Computed values

Within r2SCAN, Pb<sub>2</sub>HgO<sub>2</sub>BrCl [No. 8] is found to have a formation energy of -1.10 eV per atom.
Within r2SCAN, TbYSi<sub>2</sub>O<sub>7</sub> [No. 5] is found to have a formation energy of -3.51 eV per atom.
Within r2SCAN, GdCo<sub>2</sub>Si<sub>2</sub> [No. 139] is found to have a formation energy of -0.73 eV per atom.
Within r2SCAN, Sc<sub>5</sub>AuAl<sub>4</sub> [No. 123] is found to have a formation energy of -0.54 eV per atom.
MgMnIn<sub>4</sub>S<sub>8</sub> [No. 160] was studied in r2SCAN, where its formation energy equals -0.95 eV per atom.
MnIrGe<sub>2</sub> [No. 12] was studied in r2SCAN, where its formation energy equals -0.19 eV per atom.
Na<sub>3</sub>AuIn<sub>2</sub> [No. 227] was studied in r2SCAN, where its formation energy equals -0.30 eV per atom.
NaMg<sub>3</sub>Si<sub>4</sub>O<sub>11</sub>F [No. 5] was studied in r2SCAN, where its formation energy equals -3.07 eV per atom.
Within r2SCAN, Am<sub>2</sub>Sn<sub>2</sub>O<sub>7</sub> [No. 227] is found to have a formation energy of -2.58 eV per atom.
Zn<sub>2</sub>CoCl<sub>6</sub> [No. 15] was studied in r²SCAN+U+rVV10, where its formation energy equals -1.21 eV per atom.
Within r²SCAN+rVV10, CsTaPS<sub>6</sub> [No. 14] is found to have a formation energy of -0.92 eV per atom.
Co<sub>13</sub>Zn<sub>3</sub> [No. 38] was studied in r2SCAN, where its formation energy equals 0.01 eV per atom.
Within r²SCAN+rVV10, Sr<sub>3</sub>AuSn<sub>3</sub>Bi<sub>2</sub> [No. 189] is found to have a formation energy of -0.68 eV per atom.
C<sub>18</sub>H<sub>9</sub>Cl<sub>2</sub>N<sub>3</sub>O<sub>3</sub> [No. 2] was studied in r²SCAN+rVV10, where its formation energy equals -0.06 eV per atom.
Within r2SCAN, WPt<sub>5</sub> [No. 189] is found to have a formation energy of -0.18 eV per atom.
Within r2SCAN, Ca2PdAl7 [P-4m2] is found to have a formation energy of -0.38 eV per atom.
Tl<sub>2</sub>Mo<sub>2</sub>O<sub>7</sub> [No. 2] was studied in r2SCAN, where its formation energy equals -1.84 eV per atom.
Within r2SCAN, PbFCl-type barium fluorochloride is found to have a formation energy of -3.64 eV per atom.
Within r2SCAN, Mn<sub>2</sub>PdAu<sub>9</sub> [No. 123] is found to have a formation energy of -0.17 eV per atom.
Ta<sub>2</sub>MoB<sub>6</sub> [No. 191] was studied in r2SCAN, where its formation energy equals -0.55 eV per atom.
Within r²SCAN+rVV10, Cm<sub>2</sub>SiAt<sub>2</sub> [No. 164] is found to have a formation energy of -1.03 eV per atom.
Sc6Ga2O [Fm-3m] was studied in r2SCAN, where its formation energy equals -1.04 eV per atom.
Within r2SCAN, ErNi2Ge2 [I4/mmm] is found to have a formation energy of -0.71 eV per atom.
Within r2SCAN, Y<sub>2</sub>AuZn<sub>7</sub> [No. 115] is found to have a formation energy of -0.40 eV per atom.
CeThTiN<sub>4</sub> [No. 63] was studied in r2SCAN, where its formation energy equals -1.71 eV per atom.
Within r²SCAN+rVV10, Tb<sub>5</sub>Br<sub>8</sub> [No. 12] is found to have a formation energy of -1.75 eV per atom.
Sc2MgZn8 [Immm] was studied in r2SCAN, where its formation energy equals -0.20 eV per atom.
AgCu<sub>2</sub>F<sub>4</sub> [No. 15] was studied in r²SCAN+U, where its formation energy equals -1.47 eV per atom.
Ti<sub>6</sub>VZn<sub>5</sub> [No. 65] was studied in r2SCAN, where its formation energy equals -0.20 eV per atom.
Within r2SCAN, MoRh3Al2 [P4/mmm] is found to have a formation energy of -0.81 eV per atom.
Within r2SCAN, Cs<sub>5</sub>TlF<sub>6</sub> [No. 12] is found to have a formation energy of -2.68 eV per atom.
Cs<sub>3</sub>K<sub>3</sub>CaI<sub>8</sub> [No. 166] was studied in r²SCAN+rVV10, where its formation energy equals -1.74 eV per atom.